| formula | case | functional | remark | ¹¹⁵In C_Q [MHz] |
|---|---|---|---|---|
| underdense amorphous InGaZnO$_4$ of density 4.75 g/cm³ | In atom (bonded to 4 O; 3.24 Å from the defect) at interstitial H (charge +1; as a hydroxyl; nearest metals Zn at 2.5 Å, In at 2.6 Å, Zn at 2.6 Å, In at 2.8 Å and In at 3.0 Å) | HSE06 on r2SCAN geometries | such values missed their lab check, which had only other elements; a learned potential made the glass | 355 |